Computed values

DFT (r2SCAN) predicts that Hf5ZrN6 (C2/m) has a cell parameter a of 5.540 Å, a b-axis lattice constant of 9.605 Å, a c-axis lattice parameter of 5.539 Å, a mass density of 12.76 g/cm³, a mean NN distance of 2.236 Å and a lattice angle β of the conventional cell of 109.4 deg.
DFT (PBEsol) gives MgCd2ZnO4 (P3m1) a cell parameter a of 3.400 Å, a c-axis lattice parameter of 11.11 Å, a mass density of 5.652 g/cm³ and a mean NN distance of 2.038 Å.
PBE+U predicts that Mn3CuV2O9 (P3c1) has a cell parameter a of 5.201 Å and a c-axis lattice parameter of 14.31 Å.
DFT (PBEsol) predicts that NaLaTi2O6 (I-42m) (-1.2% biaxial strain in the (001) plane) has a cell parameter a of 5.340 Å, a c-axis lattice parameter of 7.865 Å, a mass density of 5.236 g/cm³, a mean NN distance of 2.044 Å, a shortest La–neighbor distance in the first coordination shell of 2.450 Å and a distance from La to its farthest first-shell neighbor of 2.670 Å.
DFT (LDA) gives DyY (P-6m2) a cell parameter a of 3.479 Å, a c-axis lattice parameter of 5.501 Å, a mass density of 7.242 g/cm³ and a mean NN distance of 3.406 Å.
DFT (PBEsol) gives Sr2ZrTiO6 (Fm-3m) (+1% strain applied along the [111] axis) a cell parameter a of 8.029 Å, a mass density of 5.266 g/cm³, a mean NN distance of 2.136 Å, a shortest Zr–neighbor distance in the first coordination shell of 2.066 Å, a distance from Zr to its farthest first-shell neighbor of 2.066 Å and a mean transverse normal strain of -0.290 %.
DFT (PBEsol) predicts that Nd2AgGa (P4/mmm) (at 6 GPa) has a cell parameter a of 3.466 Å, a c-axis lattice parameter of 7.372 Å, a mass density of 8.737 g/cm³, a mean NN distance of 3.045 Å and an average distance from the Nd site to its 14 nearest neighbors of 3.270 Å.
DFT (PBE) predicts that BiFeO2S (P4mm) (+3% strain applied along the [110] axis) has a cell parameter a of 3.867 Å, a c-axis lattice parameter of 5.605 Å, a mass density of 6.520 g/cm³, a mean NN distance of 2.142 Å, a shortest Bi–neighbor distance in the first coordination shell of 2.375 Å and a distance from Bi to its farthest first-shell neighbor of 2.375 Å.